{"compound": "hexagonal lanthanum(III) oxide", "system": "lanthanum-site nickel, charge -1, spin 1, about C3v symmetry, nucleus: La with 7 O at 2.35 to 2.82 Å, 5.38 Å from the atom with the most spin", "method": "r2SCAN on HSE06 geometries", "remark": "hardly checked against measurements for such a metal; the isotropic part lacks core polarization", "A_iso(¹³⁹La) [MHz]": 0.75, "¹³⁹La dipolar hyperfine term A_dip (A∥ = A_iso + 2A_dip) [MHz]": 0.44}